DFT results

amorphous oxide of In and Zn in the atomic ratio 1:5, 16 non-hydroxyl O atoms (those within 4 Å of the defect) at an O vacancy holding two H (charge +2; as one H on metal and a hydroxyl; the missing O was bonded to 4 Zn; nearest metals Zn at 1.7 Å, Zn at 2.0 Å, Zn at 2.2 Å, Zn at 2.6 Å and In at 3.1 Å) | DFT-r2SCAN (remark: not checked against measurements; a learned potential made the glass; includes a lasting rearrangement of the glass; without the cell's charged background, about 0.2 eV higher per unit of positive charge) | mean O 1s binding energy shift in the initial-state approximation, relative to the same atoms without the defect: 0.06 eV